Computed values

compound	space group	system	method	result
tetragonal HfNbTiN$_{3}$	#107	fixed HfZrTiN$_{3}$ cell	PBEsol	resistivity times mean free path, ρλ (along c) 37.78 10⁻¹⁶ Ω m²
phi-AgIn$_{2}$	#140	at p = 4 GPa	PBEsol	resistivity times mean free path, ρλ (along c) 9.259 10⁻¹⁶ Ω m²
B2 CoAl	Pm-3m	+1% uniaxial strain along [001]	optB86b-vdW	resistivity times mean free path, ρλ (along c) 15.16 10⁻¹⁶ Ω m²; energy relative to the unstrained cell 0.831 meV/atom; uniaxial stress, positive in tension 2.133 GPa
B1 scandium arsenide	-	biaxially strained by +2.4% in the (001) plane, cell otherwise fixed	r2SCAN	resistivity times mean free path, ρλ (along c) 57.30 10⁻¹⁶ Ω m²; energy relative to the unstrained cell 16.29 meV/atom; mean in-plane stress, positive in tension 4.945 GPa
B2 ZrRu	-	-3% (001) biaxial strain	r2SCAN	resistivity times mean free path, ρλ (along c) 16.21 10⁻¹⁶ Ω m²; energy relative to the unstrained cell 38.24 meV/atom; mean in-plane stress, positive in tension -12.33 GPa
tetragonal Ti$_{2}$NbCN$_{2}$	#107	fixed Zr$_{2}$NbCN$_{2}$ cell	PBEsol	resistivity times mean free path, ρλ (along c) 27.57 10⁻¹⁶ Ω m²
trigonal AgAl	#164	-	PBEsol	resistivity times mean free path, ρλ (along c) 16.12 10⁻¹⁶ Ω m²
tetragonal HfZrC$_{2}$	#123	m/n superlattice, m = 1, n = 1	PBEsol	resistivity times mean free path, ρλ (along c) 29.10 10⁻¹⁶ Ω m²
trigonal Ag$_{2}$In$_{3}$	#164	fixed Pd$_{2}$In$_{3}$ cell	PBEsol	resistivity times mean free path, ρλ (along c) 9.837 10⁻¹⁶ Ω m²
YNi2B2C	I4/mmm	-2% biaxial strain in the (001) plane	PBEsol	resistivity times mean free path, ρλ (along c) 9.714 10⁻¹⁶ Ω m²; energy relative to the unstrained cell 8.697 meV/atom; mean in-plane stress, positive in tension -7.053 GPa
tetragonal LaRh$_{2}$B$_{2}$C	#139	fixed LaNi$_{2}$B$_{2}$C cell	PBEsol	resistivity times mean free path, ρλ (along c) 13.80 10⁻¹⁶ Ω m²
rutile rhodium dioxide	-	at p = 1.5 GPa	r2SCAN	resistivity times mean free path, ρλ (along c) 12.22 10⁻¹⁶ Ω m²